## 4H-germanium carbide (P63mc, No. 186), -2% (0001) biaxial strain
LDA+SOC results
CBM effective mass: 0.36 m₀

## rhombohedral AlGaInS6Sc (R3, No. 146)
PBEsol results
CBM effective mass: 0.49 m₀

## tetragonal CsHf2O6Y (P4/mmm, No. 123)
PBE results
CBM effective mass: 0.52 m₀

## orthorhombic Ge3HfO8 (Immm, No. 71), uniaxial [010] strain of +1.5%
PBE results
CBM effective mass: 0.23 m₀